Simulation summary

We ran r2SCAN+rVV10 with HSE06 band edges on the InGaSb2(112) [zincblende (110)]/Na2PtO2(001) heterojunction and found that its Ev(InGaSb2) - Ev(Na2PtO2) is 0.688 eV and its Ec(InGaSb2) - Ec(Na2PtO2) is -2.39 eV.
When Fm-3m Ag(100) on P-4m2 InGaSb2(001) [zincblende (100)] is calculated with r2SCAN+rVV10 with HSE06 band edges (remark: this method failed a lab check: a barrier's change between two metals on one substrate), the electron barrier height is 0.106 eV and the hole barrier height is 0.00692 eV.
When Cs2GeF6(111) covered by HfB2(0001) is calculated with r2SCAN+rVV10 with HSE06 band edges (remark: this method failed a lab check: a barrier's change between two metals on one substrate), the electron barrier height is 0.982 eV and the hole barrier height is 7.81 eV.
When R-3c Al2O3(0001) on R-3m Bi2Se3(0001) is calculated with r2SCAN+rVV10 with HSE06 band edges, the Ev(Al2O3) - Ev(Bi2Se3) is -1.49 eV and the Ec(Al2O3) - Ec(Bi2Se3) is 6.48 eV.
We ran r2SCAN+rVV10 with HSE06 band edges on the SrTiO3(110)/SiGe(110) heterojunction and found that its Ev(SrTiO3) - Ev(SiGe) is -3.26 eV and its Ec(SrTiO3) - Ec(SiGe) is -0.930 eV.
When LaYN2 (P4/mmm) is calculated with DFT-r2SCAN, the magnetization M is 0.00 μ_B/atom.
We ran r2SCAN+rVV10 with HSE06 band edges on Fm-3m Li2Te(110) on P63/mmc InGaO3(10-12) and found that its Ev(Li2Te) - Ev(InGaO3) is 2.94 eV and its Ec(Li2Te) - Ec(InGaO3) is 2.57 eV.
When hexagonal NbN(10-10) on top of ZrB12(110) is calculated with r2SCAN+rVV10, the work of separation is 3.39 J m-2, the minimum interfacial distance is 1.49 Å and the contact potential is 0.609 eV.
When the CsS(101)/CaBr2(010) heterojunction, fit 2 is calculated with r2SCAN+rVV10 with HSE06 band edges, the Ev(CsS) - Ev(CaBr2) is 4.48 eV and the Ec(CsS) - Ec(CaBr2) is 1.30 eV.
We ran r2SCAN+rVV10 on P41212 TeO2(100) on P42/m La2Pd2O5(111) and found that its work of separation is 1.20 J m-2, its minimum interfacial distance is 2.00 Å and its interface dipole Δ is -0.488 eV.
When InS (Pnnm) is calculated with derived from HSE06 and from an estimate of the branch point (r2SCAN), the shifted branch point energy EBP measured from the valence band edge is 1.031 eV.
We ran r2SCAN+rVV10 on Ca(110) on top of AlGaN2(100) [wurtzite (11-20)] (remark: this method failed a lab check: work of separation) and found that its work of separation is 2.00 J m-2.